DFT results

Task: estimate the SevenNet-l3i5 (machine-learned potential) result for SnGeO4 (Cmmm) (at 2.5 GPa).
Answer: softest optical mode frequency at q = 0 (negative if unstable) 113.8 cm^-1